Simulation summary

At the r²SCAN+rVV10 level, a Mg interstitial in Pb₃SnTe₄ (lead tin telluride) (P4/mmm) shows a volume change on inserting one Mg atom of 31.5 Å³ and a net cell magnetic moment change ΔM for one added Mg atom of 0.00 μB.
According to r²SCAN+rVV10, interstitial Mg in Hg2CdSe3 (Cc) has a volume change on inserting one Mg atom of 35.7 Å³ and a net cell magnetic moment change ΔM for one added Mg atom of 0.00 μB.
At the DFT-r2SCAN level, a Mg interstitial in c-Zr₃N₄ (I4̄3d) shows a volume change on inserting one Mg atom of 38.2 Å³ and a net cell magnetic moment change ΔM for one added Mg atom of 0.00 μB.
According to DFT-r2SCAN, a Mg interstitial in MnCuAs (manganese copper arsenide) (Pnma) has a volume change on inserting one Mg atom of 23.3 Å³ and a net cell magnetic moment change ΔM for one added Mg atom of 1.79 μB.